Crystal; Space group; Case; Method; Remark; Result
CoFe; Pm-3m; in tension along [111], other stresses relaxed; GGA-PBEsol; -; "total magnetic moment of the 2-atom cell at a tensile strain of 12.5% 4.56 Bohr magnetons; total magnetic moment of the 2-atom cell at a tensile strain of 15% 4.58 Bohr magnetons; total magnetic moment of the 2-atom cell at a tensile strain of 17.5% 4.59 Bohr magnetons"
Co; P63/mmc, no. 194; under uniaxial strain perpendicular to (0001), in-plane lattice parameters fixed; GGA-PBEsol; past the first instability in PBEsol; total magnetic moment of the 2-atom cell at a tensile strain of 30% 3.61 Bohr magnetons
Ru; P63/mmc; ordered alloy with Mn on 1 of 16 Ru sites, neutral Ru15Mn cell of symmetry P-6m2, in tension along [0001], other stresses relaxed; r²SCAN; -; "total magnetic moment of the 16-atom cell at a tensile strain of 10% 0.69 Bohr magnetons; total magnetic moment of the 16-atom cell at a tensile strain of 11.2% 0.53 Bohr magnetons; total magnetic moment of the 16-atom cell at a tensile strain of 12.5% 0.25 Bohr magnetons; total magnetic moment of the 16-atom cell at a tensile strain of 15% -0.37 Bohr magnetons; total magnetic moment of the 16-atom cell at a tensile strain of 17.5% -1.38 Bohr magnetons"